[HSE06] hexagonal Co3MoB2 (space group P6/mmm): energy of formation = 0.17 eV/atom
[r2SCAN] orthorhombic BiY4Sb3 (space group Cmmm), at 2 GPa: density of states within about 0.2 eV of the Fermi level = 0.113 states/eV per atom